{"compound": "tetragonal Sn (101)/hexagonal K₃As (0001) stack, fit 2", "method": "r²SCAN+rVV10", "minimum interfacial distance [Å]": 2.76, "interface dipole [eV]": 2.92}
{"compound": "P4/mmm CoPt(001) on P2/c YTaO4(001)", "method": "r²SCAN+rVV10", "minimum interfacial distance [Å]": 1.98, "interface dipole [eV]": 0.120}
{"compound": "P213 CoSi(111) on P63/m Ba4Ta2O9(0001)", "method": "r²SCAN+rVV10", "minimum interfacial distance [Å]": 1.64, "interface dipole [eV]": 3.42}
{"compound": "R-3c RhF3(01-12) on P3221 SiO2(10-10)", "method": "r²SCAN+rVV10", "minimum interfacial distance [Å]": 1.64}